Computed values

gallium antimonide-I, O_Sb center by HSE → dNN(O–Ga) at q = +1 2.03 Å, off-centre displacement of the O atom at charge +1 0.59 Å, dNN(O–Ga) at q = -1 1.98 Å, off-centre displacement of the O atom at charge -1 0.72 Å